Computed values

FePtPdNi in P2/m, +3% axial strain in the [100] direction
functional: PET-OMat-S (machine-learned potential)
V/N: 13.3 Å³/atom

Sn$_3$C$_5$ in P-43m
functional: PET-OMAD-S (machine-learned potential)
V/N: 12.8 Å³/atom

Al2NP in P3m1
functional: PBE+D3(BJ)
V/N: 13.5 Å³/atom

ordered Mg$_{0.75}$Zn$_{0.25}$O in P3m1, (11-20) biaxial strain, ε = -3%
functional: DFT-PBEsol
V/N: 11.6 Å³/atom